| compound | space group | theory | atomic volume [Å3/atom] |
|---|---|---|---|
| monoclinic WPt2S3Se3 | Cm | rev-vdW-DF2 | 19.7 |